{"compound": "B1 SrO", "method": "PET-OMAD-S (machine-learned potential)", "B0 [GPa]": 88, "expt.": "bulk modulus 89.28 GPa (298 K, isothermal)"}